Simulation summary

formula; case; functional; remark; result
the aqueous cleavage of the In-O bond of In(OH)F(H2O)-OIn(OH)2(H2O) (a cluster model of In2O3) by HF; 3 further explicit waters, etchant at 1 mol/L, a path on which the metal first binds the new group; r2SCAN-D4/SMD//B3LYP-D4; "this method missed its lab check; includes the metal's uptake of water; the metal may hold too few waters; forms with a further bridge, which can be much lower, were left out"; "Gibbs energy of the reactant complex relative to the separated reactants (25 °C) -90.8 kJ/mol; Gibbs energy of the first transition state relative to the separated reactants (In-F forms, 25 °C) -56.3 kJ/mol"
Ge–H bond of the SiGe model cluster GeH₂(SiH₃)–H oxidized by aqueous CH3C(O)OOH in the presence of HF; concerted oxidation pathway, 3 extra explicit waters, 1 mol L⁻¹ pre-associated etchant; ωB97M-V/SMD//B3LYP-D4; this method missed its lab check; "Gibbs energy of the reactant complex relative to the separated reactants (25 °C) 26.1 kJ/mol; Gibbs energy of the product complex relative to the separated reactants (25 °C) -347.2 kJ/mol"
the aqueous cleavage of the Si-C bond of Si(OH)2-CH2 in the ring Si(OH)2CH2(SiH2CH2) (a cluster model of SiC or SiCO) by HF2⁻; 3 further explicit waters, etchant at 1 mol/L, associative path; ωB97M-V/SMD//B3LYP-D4; this method missed its lab check; "Gibbs energy of the reactant complex relative to the separated reactants (25 °C) 16.3 kJ/mol; Gibbs energy of the first transition state relative to the separated reactants (Si-F forms, 25 °C) 57.0 kJ/mol; Gibbs energy of the intermediate relative to the separated reactants (adduct, 25 °C) 51.6 kJ/mol; Gibbs energy of the second transition state relative to the separated reactants (Si-C breaks and 2 H transfers, 25 °C) 75.8 kJ/mol; Gibbs energy of the product complex relative to the separated reactants (25 °C) -159.3 kJ/mol"
bond-breaking attack by aqueous F⁻ on the Si–O bond of the Zr-silicate model cluster SiF₃–OZr(OH)₃; plus 3 explicit H2O, etchant conc. 1 M, proceeding associatively; ωB97M-V/SMD//B3LYP-D4; "this method missed its lab check; includes the metal's uptake of water; the metal may hold too few waters; forms with a further bridge, which can be much lower, were left out"; "Gibbs energy of the reactant complex relative to the separated reactants (25 °C) -30.9 kJ/mol; Gibbs energy of the first transition state relative to the separated reactants (Si-F forms, 25 °C) -28.7 kJ/mol; Gibbs energy of the first intermediate relative to the separated reactants (adduct, 25 °C) -51.0 kJ/mol; Gibbs energy of the second transition state relative to the separated reactants (2 H transfers, 25 °C) -12.5 kJ/mol; Gibbs energy of the second intermediate relative to the separated reactants (adduct, 25 °C) -33.4 kJ/mol; Gibbs energy of the third transition state relative to the separated reactants (Si-O forms and H transfer, 25 °C) -15.3 kJ/mol"
the aqueous cleavage of the Ge-H bond of Ge(GeH3)3-H (a cluster model of germanium) by water (helped by NH3); 3 further explicit waters, etchant at 1 mol/L, direct path with no adduct; r2SCAN-D4/SMD//B3LYP-D4; this method missed its lab check; "Gibbs energy of the reactant complex relative to the separated reactants (25 °C) 25.5 kJ/mol; Gibbs energy of the transition state relative to the separated reactants (Ge-O forms, Ge-H breaks and H transfer, 25 °C) 126.9 kJ/mol; Gibbs energy of the product complex relative to the separated reactants (25 °C) 23.7 kJ/mol"
the aqueous cleavage of the Cd-S bond of Cd(OH)(H2O)2-SH (a cluster model of CdS) by H3PO4; 3 further explicit waters, etchant at 1 mol/L, direct path with no adduct; LC-ωPBE-D3(BJ)/SMD//B3LYP-D4; "this method missed its lab check; includes the metal's uptake of water; the metal may hold too few waters"; "Gibbs energy of the reactant complex relative to the separated reactants (25 °C) -45.5 kJ/mol; Gibbs energy of the transition state relative to the separated reactants (2 Cd-O bonds form and Cd-S breaks, 25 °C) -1.1 kJ/mol; Gibbs energy of the product complex relative to the separated reactants (25 °C) -13.1 kJ/mol"
breaking of the Ge-O bond in a cluster model of GeO₂, GeF₃-OGe(OH)₃, by HF with H₃O⁺ participation in the aqueous phase; extra explicit H2O: 3, etchant: 1 mol/L, preassociated, mechanism: associative; r2SCAN-D4/SMD//B3LYP-D4; this method missed its lab check; Gibbs energy of the reactant complex relative to the separated reactants (25 °C) 22.9 kJ/mol
the aqueous oxidation of the Si-H bond of Si(OSiH3)2(SiH3)-H (a cluster model of silicon's native oxide) by peracetic acid with HF; 3 further explicit waters, etchant at 1 mol/L, its parts already together, multistep oxidation; r2SCAN-D4/SMD//B3LYP-D4; this method missed its lab check; "Gibbs energy of the reactant complex relative to the separated reactants (25 °C) 30.0 kJ/mol; Gibbs energy of the first transition state relative to the separated reactants (Si-O forms and H transfer, 25 °C) 57.9 kJ/mol; Gibbs energy of the intermediate relative to the separated reactants (adduct, 25 °C) 54.6 kJ/mol; Gibbs energy of the second transition state relative to the separated reactants (H-O forms, Si-H breaks, O-O breaks and 2 H transfers, 25 °C) 56.8 kJ/mol; Gibbs energy of the product complex relative to the separated reactants (25 °C) -432.1 kJ/mol"
acid hydrolysis of the Si–N bond in the silicon nitride cluster model Si(NH₂)₃-NH₂ by H₃O⁺ in aqueous solution; cluster-continuum, 1 added explicit waters, etchant at 1 M, addition–elimination via an adduct; DLPNO-CCSD(T)/CBS//B3LYP-D4 plus ωB97M-V/SMD solvation; "this method missed its lab check; with so few waters the separated reactants lie too high, so the etchant seems too reactive"; "Gibbs energy of the reactant complex relative to the separated reactants (25 °C) -51.0 kJ/mol; Gibbs energy of the first transition state relative to the separated reactants (Si-O forms, 25 °C) -25.9 kJ/mol; Gibbs energy of the first intermediate relative to the separated reactants (adduct, 25 °C) -33.3 kJ/mol; Gibbs energy of the second transition state relative to the separated reactants (2 H transfers, 25 °C) -15.1 kJ/mol; Gibbs energy of the second intermediate relative to the separated reactants (adduct, 25 °C) -118.3 kJ/mol; Gibbs energy of the third transition state relative to the separated reactants (Si-N breaks, 25 °C) -80.6 kJ/mol"
the aqueous cleavage of the Sn-O bond of SnF3-OSi(OH)3 (a cluster model of a silicate of Sn) by HF; 3 further explicit waters, etchant at 1 mol/L, a path on which the metal first binds the new group; PBE0-D3(BJ)/SMD//B3LYP-D4; "this method missed its lab check; includes the metal's uptake of water; the metal may hold too few waters; forms with a further bridge, which can be much lower, were left out"; "Gibbs energy of the reactant complex relative to the separated reactants (25 °C) -99.4 kJ/mol; Gibbs energy of the first transition state relative to the separated reactants (Sn-F forms, 25 °C) -45.5 kJ/mol; Gibbs energy of the first intermediate relative to the separated reactants (with the bond whole and a new group other than water on the metal, 25 °C) -111.7 kJ/mol; Gibbs energy of the second transition state relative to the separated reactants (H transfer, 25 °C) -106.8 kJ/mol; Gibbs energy of the second intermediate relative to the separated reactants (with the bond whole and a new group other than water on the metal, 25 °C) -115.7 kJ/mol; Gibbs energy of the third transition state relative to the separated reactants (Sn-O breaks, 25 °C) -55.3 kJ/mol"
hafnium silicate model compound SiF₃-OHf(OH)₃ undergoing Si–O cleavage by HF₂⁻ in aqueous medium; plus 3 explicit H2O, etchant conc. 1 M, proceeding associatively; LC-ωPBE-D3(BJ)/SMD//B3LYP-D4; "this method missed its lab check; includes the metal's uptake of water; the metal may hold too few waters; forms with a further bridge, which can be much lower, were left out"; "Gibbs energy of the reactant complex relative to the separated reactants (25 °C) -44.9 kJ/mol; Gibbs energy of the first transition state relative to the separated reactants (Si-F forms, 25 °C) -35.2 kJ/mol; Gibbs energy of the first intermediate relative to the separated reactants (adduct, 25 °C) -68.7 kJ/mol; Gibbs energy of the second transition state relative to the separated reactants (Si-F forms and H transfer, 25 °C) -23.6 kJ/mol; Gibbs energy of the second intermediate relative to the separated reactants (adduct, 25 °C) -60.3 kJ/mol; Gibbs energy of the third transition state relative to the separated reactants (2 H transfers, 25 °C) -37.2 kJ/mol"
the aqueous cleavage of the Si-Ge bond of Si(OH)2-Ge on an edge of a ten-atom cage cut from silicon and capped with H, as on a (100) face, with Si elsewhere (a cluster model of SiGe) by HF; 3 further explicit waters, etchant at 1 mol/L, associative path; LC-ωPBE-D3(BJ)/SMD//B3LYP-D4; this method missed its lab check; "Gibbs energy of the reactant complex relative to the separated reactants (25 °C) 17.4 kJ/mol; Gibbs energy of the first transition state relative to the separated reactants (Si-F forms and H transfer, 25 °C) 57.5 kJ/mol; Gibbs energy of the first intermediate relative to the separated reactants (adduct, 25 °C) 59.1 kJ/mol; Gibbs energy of the second intermediate relative to the separated reactants (with the bond broken and a new group on the center, 25 °C) 54.2 kJ/mol; Gibbs energy of the third transition state relative to the separated reactants (2 H transfers, 25 °C) 57.7 kJ/mol; Gibbs energy of the product complex relative to the separated reactants (25 °C) -63.7 kJ/mol"
Mo–O bond scission in MoO₂(OH)-OMoO₂OH, a molecular model of MoO₃, via acidic hydrolysis with H₃O⁺ in water; 1 M etchant, +4 explicit H2O, hydrolytic cleavage; r2SCAN-D4/SMD//B3LYP-D4; "this method missed its lab check; includes the metal's uptake of water; the metal may hold too few waters; forms with a further bridge, which can be much lower, were left out"; "Gibbs energy of the reactant complex relative to the separated reactants (25 °C) 13.6 kJ/mol; Gibbs energy of the transition state relative to the separated reactants (Mo-O breaks, 25 °C) 48.4 kJ/mol; Gibbs energy of the product complex relative to the separated reactants (25 °C) 26.8 kJ/mol"
reaction of neutral HF with Si(OH)₃-CH₂F in water that breaks the Si-C bond (cluster model of an as-made or post-plasma low-k film); plus 3 explicit H2O, etchant conc. 1 M, proceeding associatively; r2SCAN-D4/SMD//B3LYP-D4; this method missed its lab check; "Gibbs energy of the reactant complex relative to the separated reactants (25 °C) 10.2 kJ/mol; Gibbs energy of the first transition state relative to the separated reactants (Si-F forms and H transfer, 25 °C) 46.8 kJ/mol; Gibbs energy of the intermediate relative to the separated reactants (adduct, 25 °C) 19.3 kJ/mol; Gibbs energy of the second transition state relative to the separated reactants (Si-C breaks and H transfer, 25 °C) 132.5 kJ/mol; Gibbs energy of the product complex relative to the separated reactants (25 °C) -115.1 kJ/mol"
Si–Ge bond oxidation in Si(OH)₂F-GeH₃ (SiGe cluster model) by aqueous H₂O₂; 3 more waters included explicitly, 1 mol dm⁻³ etchant, oxidation proceeds stepwise; ωB97M-V/SMD//B3LYP-D4; this method missed its lab check; "Gibbs energy of the reactant complex relative to the separated reactants (25 °C) 18.7 kJ/mol; Gibbs energy of the intermediate relative to the separated reactants (adduct, 25 °C) 57.2 kJ/mol; Gibbs energy of the second transition state relative to the separated reactants (Ge-O forms, Si-Ge breaks, O-O breaks and H transfer, 25 °C) 85.2 kJ/mol; Gibbs energy of the product complex relative to the separated reactants (25 °C) -457.8 kJ/mol"
ring Si(OH)₂O(SiH₂O)₂ (cluster model of strained SiO₂), Si-O bond of Si(OH)₂-O, hydrolysis in water assisted by NH₃; plus 3 explicit H2O, etchant conc. 1 M, proceeding associatively; PBE0-D3(BJ)/SMD//B3LYP-D4; this method missed its lab check; "Gibbs energy of the reactant complex relative to the separated reactants (25 °C) 11.0 kJ/mol; Gibbs energy of the first transition state relative to the separated reactants (Si-O forms and H transfer, 25 °C) 49.0 kJ/mol; Gibbs energy of the intermediate relative to the separated reactants (adduct, 25 °C) 32.1 kJ/mol; Gibbs energy of the second transition state relative to the separated reactants (Si-O breaks, 25 °C) 46.9 kJ/mol; Gibbs energy of the product complex relative to the separated reactants (25 °C) -1.9 kJ/mol"